First-principles data

vdW-DF2 predicts that acetylacetone (enol) adsorbed on bare tetragonal W2N(001), of the β-Mo2N type (coverage 0.68 per nm², intact) (remark: the surface is metastable, as it has a lower form) has a shortest bond from adsorbate O to surface W of 2.09 Å.